First-principles data

At the DFT-HSE06 level, the Si3≡Si• center with its central Si replaced by B near the interface between HfSiO4 and Si(001) (0.6 Å from the bottom HfSiO4/Si(001) interface (interface 2), on the Si side) (remark: one site in one model; not checked against measurements) shows a passivation reaction energy (negative if exothermic) exchanging atoms with α-rhombohedral B and Si (Fermi level at mid-gap of Si) of 0.45 eV.